At the PET-OMAD-S (machine-learned potential) level, SiWO5 (No. 107) (under an applied pressure of 8 GPa) shows a cell volume per atom of 14.1 A^3/atom.
According to r²SCAN, the strontium ruthenium lead oxide Sr2RuPbO6 (No. 87) has a cell volume per atom of 13.7 A^3/atom.
At the PBEsol+D3 level, Mg2RbAsSe (No. 119) (-1.5% (001) biaxial strain) shows a cell volume per atom of 30.9 A^3/atom.
At the PET-OMAD-S (machine-learned potential) level, RbSr2AsI2 (P-6m2) shows a cell volume per atom of 38.0 A^3/atom.